Computed values

Compound	Space group	Case	Theory	Result
trigonal Cu2ZrP2	P-3m1	+0.8% biaxial strain in the (0001) plane	PBEsol	out-of-plane strain ε⊥ for the (0001) orientation -0.607 %
orthorhombic IrCo5	Amm2	+2% biaxial strain in the (100) plane, other dimensions held	PBE	density of electronic states g(E) within roughly 0.2 eV on either side of the Fermi level 1.103 states/eV per atom; spin polarization P close to the Fermi level -31.21 %; highest spin magnetic moment among all atomic sites 1.784 μB; E(ε) − E(0) 14.43 meV atom⁻¹; average in-plane stress (σxx + σyy)/2 (tensile > 0) 9.732 GPa
cubic MgAg2In	Fm-3m	-	PBEsol	lowest q = 0 optical phonon frequency ν_opt (minus sign if imaginary) 86.15 cm⁻¹
monoclinic CsKGe2Br6	Pm	-	PBEsol	mean atomic volume 34.5 Å³ per atom